Simulation summary

the reaction CHCHCHCC* → CHCHCH* + C2* on Ni-terminated δ-Ni2Si(100) (axes b < a < c) / optB88-vdW//rev-vdW-DF2 (remark: the same calculation in rev-vdW-DF2 missed its lab check) / reaction barrier measured from the adsorbed reactant: 1.34 eV
AlMeCl2 adsorbed on β-Si3N4(0001) with 6.0 NH2 and 6.0 NH per nm², associative (non-dissociative) adsorption at 0.67 nm⁻² / r²SCAN+rVV10 / net QTAIM charge of the adsorbate: -0.02 e / shift in the local vacuum level above the surface upon adsorption: 1.22 eV
electron-attachment-induced fragmentation of vapor-phase LuI3 into LuI2⁻ and neutral I / CCSD(T)//ωB97X-D3(BJ) (remark: not checked against measurements) / thermodynamic threshold energy at 0 K: 1.71 eV
clean Si(111)-2×2 with adatoms, reaction SiHCl3(g) → SiCl3* + H* (dissociative adsorption; SiCl3 goes to the Si rest atom and H to the Si adatom) at an adatom and the nearest rest atom (bare Si and bare Si), 1.54 nm² cell / transition-state theory on r²SCAN+rVV10 (remark: this method missed its lab check on barriers; a barrierless path may exist) / log_10 r for barrier crossing from the gas phase (r in s⁻¹ per unoccupied site, p = 1 Torr, T = 400 °C): 1.2 / log_10 r for barrier crossing from the gas phase (r in s⁻¹ per unoccupied site, p = 1 Torr, T = 600 °C): 1.3 / log_10 r for barrier crossing from the gas phase (r in s⁻¹ per unoccupied site, p = 1 Torr, T = 800 °C): 1.4 / log_10 r for barrier crossing from the gas phase (r in s⁻¹ per unoccupied site, p = 1 Torr, T = 1000 °C): 1.4 / log10 of the first-order rate constant in s⁻¹ for barrier crossing from the adsorbed state at 400 °C: 9.2 / log10 of the first-order rate constant in s⁻¹ for barrier crossing from the adsorbed state at 600 °C: 9.8
SiCl2(CH3)2* dissociation to SiCl(CH3)2* + Cl* at the (111) surface of iridium / harmonic transition-state theory on r²SCAN+rVV10//rev-vdW-DF2 (remark: the same calculation in rev-vdW-DF2 missed its lab check on barriers) / log10(k_1/s⁻¹), forward step, T = 200 °C: 6.8 / log10(k_1/s⁻¹), forward step, T = 300 °C: 7.7 / log10(k_1/s⁻¹), forward step, T = 400 °C: 8.3 / log10(k_rev/s⁻¹) at 300 °C, per site at unit coverages: -4.1 / log₁₀ of the surface reaction probability per collision from the gas phase at 300 °C: -2.2
vitreous Ta2O5, reaction Ta-O + H2 → Ta-H + H-O of one molecule with one Ta-O bond, bond selected as typical, Ta–O distance 2.05 Å, first shell of 6 O for the attacked Ta and 3 Ta for the leaving O, Ta–O–Ta angles involving the bond 108°, 124° / PBE0-D3(BJ) on r²SCAN+rVV10 geometries (remark: a learned potential made the glass; reducing the cations instead may be far more favourable; the attacked bond doesn't fully break) / calculated Γ-point band gap of the product supercell: 4.84 eV
the aqueous conversion of [GeF(OH)3(H2O)] (trigonal bipyramidal, singlet) to [GeF(OH)3(H2O)2] (octahedral, singlet), balanced by liquid water / ωB97M-V/SMD//B3LYP-D4 with 12 explicit outer waters and a learned potential's vibrations (remark: not checked against measurements; unsure by about 10 kJ/mol) / standard Gibbs free energy change at 25 °C: 15.0 kJ mol⁻¹
CH2-bridged OSG (SiCOH) with CH2 at 25% of the bridging sites (modeled as Si32C16O48H32), reaction Si-O + NH3 → Si-NH2 + H-O of one molecule with one Si-O bond, lowest among the bonds of this kind examined / r²SCAN on r²SCAN+rVV10 geometries (remark: barely checked against measurements; the glass is a bond-switching model; probably about 0.2 eV too low, to judge by coupled cluster on molecules) / TS energy (relative to the isolated molecule and bare glass): 1.32 eV